Computed values

transition-state theory on r2SCAN+rVV10 predicts that the reaction O-H* + Ti(NMe2)4 → O-Ti(NMe2)3* + HNMe2 (Ti(NMe2)4 = tetrakis(dimethylamido)titanium) at a full inhibitor layer of aniline (bound by aniline + OH* → C6H6N* + H2O; 2.7 per nm²) on amorphous TiO2 with 4.1×10¹⁴ OH/cm² (1.46 nm² surface unit cell, gas-phase pressure of 10 Pa) (remark: not checked against measurements; a surface atom is drawn up, over an unknown barrier; one patch of a glass that a learned potential made; with estimated vibrations) has a Arrhenius activation energy of desorption of the gaseous product (250 °C) of 1.11 eV, a log10 of the prefactor of desorption of the gaseous product in s⁻¹ (250 °C) of 18.1 and a log10 of the rate constant of desorption of the gaseous product in s⁻¹ (250 °C) of 7.4.
B2GP-PLYP-D3(BJ)//ωB97X-D3(BJ) gives the gas-phase ion-pair formation e⁻ + InMe2(iPr) → InMe(iPr)⁺ + CH3⁻ + e⁻ (remark: not checked against measurements) a thermochemical threshold energy at 0 K of 8.28 eV.